First-principles data

* rhombohedral AlGa2Ni4Lu in R-3m: PBEsol ρ 8.845 g/cm³, average nearest-neighbour interatomic distance 2.425 Å, unit cell dimension a 4.039 Å, unit-cell parameter c 22.97 Å, average nearest-neighbor distance at the 14-coordinate Lu site 2.950 Å
* MgHgZnSe3 in Imm2: HSE06 ρ 5.564 g/cm³, average nearest-neighbour interatomic distance 2.544 Å, unit cell dimension a 4.194 Å, b 4.202 Å, unit-cell parameter c 17.86 Å, average nearest-neighbor distance at the 4-coordinate Se site 2.575 Å
* TaMo2S3Se3 in Cm: r²SCAN+D3(BJ) ρ 6.649 g/cm³, average nearest-neighbour interatomic distance 2.457 Å, unit cell dimension a 12.60 Å, b 3.299 Å, unit-cell parameter c 9.889 Å, angle β between the conventional lattice vectors a and c 120.9 deg
* orthorhombic InGa5N6 in Pmm2: r²SCAN ρ 6.280 g/cm³, average nearest-neighbour interatomic distance 1.965 Å, unit cell dimension a 3.236 Å, b 9.760 Å, unit-cell parameter c 4.584 Å, average nearest-neighbor distance at the 4-coordinate In site 2.130 Å
* Cs2InCl5 in P4/mmm: HSE06 ρ 3.109 g/cm³, average nearest-neighbour interatomic distance 2.815 Å, unit cell dimension a 7.564 Å, unit-cell parameter c 5.208 Å, average Cl-site bond length (first coordination sphere) 2.527 Å
* monoclinic WTiZrHfS8 in P2/m: r²SCAN+rVV10 ρ 5.146 g/cm³, average nearest-neighbour interatomic distance 2.455 Å, unit cell dimension a 6.038 Å, b 3.473 Å, unit-cell parameter c 11.66 Å, angle β between the conventional lattice vectors a and c 90.22 deg
* CaMgAl2O5 in Cm: PBEsol ρ 3.447 g/cm³, average nearest-neighbour interatomic distance 1.880 Å, unit cell dimension a 7.427 Å, b 13.77 Å, unit-cell parameter c 5.217 Å, angle β between the conventional lattice vectors a and c 134.2 deg
* orthorhombic CoAl3 in Immm: r²SCAN ρ 3.852 g/cm³, average nearest-neighbour interatomic distance 2.420 Å, unit cell dimension a 2.620 Å, b 3.998 Å, unit-cell parameter c 11.51 Å, average nearest-neighbor distance at the 8-coordinate Al site 2.662 Å
* ZnHg2STe2 in P3m1: PBEsol ρ 7.123 g/cm³, average nearest-neighbour interatomic distance 2.626 Å, unit cell dimension a 4.337 Å, unit-cell parameter c 10.79 Å, average nearest-neighbor distance at the 4-coordinate Zn site 2.573 Å
* PdCuO2 in R-3m: r²SCAN ρ 7.561 g/cm³, average nearest-neighbour interatomic distance 1.959 Å, unit cell dimension a 2.929 Å, unit-cell parameter c 17.91 Å, average nearest-neighbor distance at the 6-coordinate Cu site 1.982 Å
* Sr2ZrPbO6 in Pmma: HSE06 ρ 6.674 g/cm³, average nearest-neighbour interatomic distance 2.176 Å, unit cell dimension a 8.230 Å, b 5.862 Å, unit-cell parameter c 5.875 Å
* HgMgSeTe in Pmn21: r²SCAN ρ 5.824 g/cm³, average nearest-neighbour interatomic distance 2.673 Å, unit cell dimension a 4.447 Å, b 8.857 Å, unit-cell parameter c 6.248 Å, average nearest-neighbor distance at the 4-coordinate Mg site 2.650 Å
* rhombohedral Zn5Pb2S4Se3 in R3m: HSE06 ρ 5.282 g/cm³, average nearest-neighbour interatomic distance 2.465 Å, unit cell dimension a 3.976 Å, unit-cell parameter c 76.22 Å, average nearest-neighbor distance at the 4-coordinate Pb site 2.897 Å
* monoclinic C18H10Te2 in P21/c: r²SCAN+D3(BJ) ρ 2.325 g/cm³, average nearest-neighbour interatomic distance 1.232 Å, unit cell dimension a 8.539 Å, b 6.495 Å, unit-cell parameter c 14.22 Å, angle β between the conventional lattice vectors a and c 119.3 deg
* rhombohedral AgYO3 in R-3c: r²SCAN ρ 6.479 g/cm³, average nearest-neighbour interatomic distance 2.124 Å, unit cell dimension a 5.776 Å, unit-cell parameter c 13.03 Å, average nearest-neighbor distance at the 6-coordinate Ag site 2.102 Å
* cubic SnSe in Pm-3m: r²SCAN ρ 6.648 g/cm³, average nearest-neighbour interatomic distance 3.177 Å, unit cell dimension a 3.669 Å, average nearest-neighbor distance at the 8-coordinate Sn site 3.177 Å [observed: SnSe (Pnma): density 6.18 g/cm³ (theoretical (fully dense) density)]